Computed values

| Compound | System | Method | Remark | Ionic polarization P$_{ion}$ (nominal charges) [μC/cm2] |
|---|---|---|---|---|
| 4-formula-unit SrTiO$_3$ perovskite supercell with 1 Y substituted for Ti and 1 F for O | zero-stress geometry in P1, lowest-energy atomic arrangement found, axes chosen so that a$_{pc}$ ≤ b$_{pc}$ ≤ c$_{pc}$ | r2SCAN+rVV10 | not checked against measurements; the cell is polar, so this may be a frozen ferroelectric's response; omits the quantum motion that keeps real SrTiO3 non-polar; includes local shifts around the defects | 12.6 |
| Al-doped anatase TiO$_2$ with 2 Al substituting for Ti and 1 oxygen vacancy per 8 formula units | lowest arrangement found, (101) film at -2% biaxial strain, space group P-1, the ideal anatase cell's axes | GGA-PBEsol | not checked against measurements; the anatase cell is partly reconstructed; an anion lies between two sites, so this means little; functionals give different space groups; for one orientation of the dopants; includes local shifts around the defects | 0.0 |
| perovskite SrTiO3 with 2 Nb for Ti and 1 Sr vacancy in 8 formula units | lowest arrangement found, stress-free, space group P2, pseudocubic axes a ≤ b ≤ c | GGA-PBEsol | not checked against measurements; the cell is polar, so this may be a frozen ferroelectric's response; omits the quantum motion that keeps real SrTiO3 non-polar; includes local shifts around the defects | 12.5 |
| perovskite SrTiO3 with 4 Ba for Sr in 8 formula units | one quasi-random cell, stress-free, space group Cc, pseudocubic axes a ≤ b ≤ c | r2SCAN+rVV10 | not checked against measurements; the cell is polar, so this may be a frozen ferroelectric's response; omits the quantum motion that keeps real SrTiO3 non-polar; includes local shifts around the defects | 18.1 |
| oxygen-deficient Ba-doped rutile TiO$_2$ (1 Ti-site Ba and 1 O vacancy in 12 f.u.) | stress-free P1 cell, most stable atomic arrangement found, axes from the ideal rutile unit cell (a ≤ b) | GGA-PBEsol | not checked against measurements; the rutile cell is probably only metastable; the rutile cell is partly reconstructed; the rutile cell can't hold a distortion that may lower it; the cell is polar, so this may be a frozen ferroelectric's response; undoped rutile TiO2 comes out much too soft; includes local shifts around the defects | 20.6 |
| TiO$_2$:Sn (rutile, 3 Sn_Ti in 8 f.u.) | one quasi-random arrangement, cell and ions relaxed, Imm2, parent rutile cell axes chosen with a ≤ b | r2SCAN+rVV10 | not checked against measurements; functionals give different space groups; the cell is polar, so this may be a frozen ferroelectric's response; undoped rutile TiO2 comes out much too soft; includes local shifts around the defects | 9.2 |
| perovskite SrTiO3 with 1 Al for Ti and 1 F for O in 8 formula units | lowest arrangement found, stress-free, space group P1, pseudocubic axes a ≤ b ≤ c | LDA | not checked against measurements; the cell is polar, so this may be a frozen ferroelectric's response; omits the quantum motion that keeps real SrTiO3 non-polar; includes local shifts around the defects | 7.0 |
| perovskite SrTiO3 with 1 Mg for Ti and 1 O vacancy in 8 formula units | lowest arrangement found, stress-free, space group Pm, pseudocubic axes a ≤ b ≤ c | LDA | not checked against measurements; the cell is polar, so this may be a frozen ferroelectric's response; omits the quantum motion that keeps real SrTiO3 non-polar; includes local shifts around the defects | 4.1 |